First-principles data

crystal, system, theory, remark, net Bader charge of the carbon atom in the ground state [e], "net Bader charge of the core-ionized carbon atom, core-hole charge included [e]", extra electrons in the adsorbate's Bader volumes with the core hole relative to the ground state (overestimate of charge transfer)
clean β-Si3N4(0001) slab, "C atom (in C8H12Pt; bonded to H and 2 C, and to N of the surface) of reacted Pt(MeCp)Me3 (split into C9H15Pt (on N and Si) and H (on N)), coverage 0.67 per nm²", r²SCAN on r²SCAN+rVV10 geometries, "the surface is metastable, as it has a lower form; other products may be lower", 0.38, -0.70, 0.65